DFT results

Compound, Case, Functional, Remark, Result
"Si(100)-(2×1), with one H on each dimer atom", "band of the Si-H stretch of SiH bonded to three Si (the 2nd highest in wavenumber of 3 such; 2 modes per cell) at the reacting site after the step Si-H* + Ir(acac)3 → Si-Ir(acac)2* + Hacac, 1.2 nm² cell", r2SCAN+rVV10, the product may have lower forms, lowest harmonic frequency in the band 2204 cm-1; harmonic vibrational frequency of the band's highest mode 2219 cm-1
"H on Al3Ti(110), Al-terminated and precovered with 21.4 H adatoms/nm²", periodic surface cell of 1.4 square nanometres, r2SCAN+rVV10//rev-vdW-DF2, the same calculation in rev-vdW-DF2 missed its lab check on clean surfaces; the surface itself rearranges, "formation energy relative to H2(g) 0.10 eV; E_ads − E_ads(clean surface), positive if weaker 0.28 eV"